DFT results

Q: What does Boltzmann equation in r²SCAN+rVV10 give for chalcopyrite CdSiAs2 in I-42d?
A: The off-diagonal fraction κOD/κL at 300 K (BTE, r2SCAN) is 1.55 %, the highest-to-lowest directional ratio of lattice thermal conductivity κl at 300 K obtained by solving the BTE with r2SCAN force constants is 1.12, the lattice thermal conductivity along the least conductive direction at 300 K (BTE, r2SCAN) is 6.83 W/(m·K), the mean relative spectral width of the phonon modes at 300 K from Boltzmann transport theory at the r²SCAN level is 1.01 % and the isotropic average of the lattice thermal conductivity tensor at 300 K (Boltzmann transport, r2SCAN meta-GGA) is 7.40 W/(m·K).

Task: estimate the DFT-r2SCAN result for Sr3Ga4Ge4 in C2/m.
Answer: formation energy per atom -0.49 eV/atom

Task: estimate the r²SCAN, quasi-harmonic to first order result for monoclinic HfZr₂C₂ in No. 15.
Answer: r2SCAN-calculated average linear thermal expansivity at T = 300 K 5.5 10⁻⁶/K, mean linear CTE (300–1000 K, r2SCAN) 6.45 10⁻⁶/K, mode-averaged Grüneisen parameter at 300 K calculated with the r²SCAN functional 1.26 and r2SCAN thermal pressure coefficient at 300 K 2.74 MPa/K

Q: What does r²SCAN+rVV10 give for orthorhombic Na₂SnS₂(100) in No. 60?
A: The E_vac − E_VBM is 4.40 eV.

Task: estimate the r²SCAN+rVV10 result for the (0001) surface of Th2Zn2Te in R-3m.
Answer: electron work function 4.34 eV

Task: estimate the DFT-r2SCAN result for K2MnCr2S6 in Cm (remark: the magnetic order is undecided).
Answer: magnetic moment 0.82 Bohr magnetons per atom

Task: estimate the Boltzmann equation in r²SCAN result for monoclinic Cu₂ZnSiSe₃S in No. 8.
Answer: off-diagonal fraction κOD/κL at 300 K (BTE, r2SCAN) 2.06 %, highest-to-lowest directional ratio of lattice thermal conductivity κl at 300 K obtained by solving the BTE with r2SCAN force constants 1.04, lattice thermal conductivity along the least conductive direction at 300 K (BTE, r2SCAN) 5.21 W/(m·K), mean relative spectral width of the phonon modes at 300 K from Boltzmann transport theory at the r²SCAN level 2.41 % and isotropic average of the lattice thermal conductivity tensor at 300 K (Boltzmann transport, r2SCAN meta-GGA) 5.28 W/(m·K)

Task: estimate the Boltzmann equation in r²SCAN, with Sn's mass set to 28 result for orthorhombic MgSnAsP in No. 24 (temperature: 300, mass of: Sn, mass: 28.0).
Answer: wave-like tunneling fraction of the lattice thermal conductivity at 300 K from the Boltzmann transport equation in r2SCAN with the mass of one element altered 0.50 %, Γ_4ph/Γ_total of heat-carrying phonons at 300 K (r2SCAN, BTE, mass of one element changed) 9.2 %, phonon mean free path at 50% cumulative lattice thermal conductivity at 300 K (BTE, r2SCAN, one element's mass changed) 201.5 nm, κL along a at 300 K (BTE, r2SCAN, one element's mass modified) 16.90 W/(m·K), κl,b (300 K, BTE, r2SCAN, mass substitution on one element) 19.42 W/(m·K) and phonon thermal conductivity in the c direction at 300 K from the BTE with r2SCAN force constants and one element assigned a different mass 18.26 W/(m·K)

Q: What does r²SCAN+rVV10 give for monoclinic Ba₂SrSb₂(010) in No. 14?
A: The E_surf is 0.61 J/m^2.

Task: estimate the r²SCAN+rVV10 result for RbPbAsO4 in Pnma.
Answer: magnetic moment 0.00 Bohr magnetons per atom

Q: What does DFT-r2SCAN give for orthorhombic Zr₄FeN₂ in No. 63?
A: The volume is 15.1 Å³/atom.

Q: What does DFT-r2SCAN give for hexagonal ScInO₃ in No. 185?
A: The maximum directional lattice thermal conductivity at 300 K from the Boltzmann transport equation with r2SCAN is 3.61 W/(m·K) and the r2SCAN gain in phonon thermal conductivity at 300 K with all elements monoisotopic is 0.02 %.